| Compound | System | Method | Remark | Ionization energy [eV] |
|---|---|---|---|---|
| HfSSe | V_Hf^{×} center (next to 1 S and 5 Se) in a sheet, 27-atom host supercell | DFT (r2SCAN) | doubtful | 6.18 |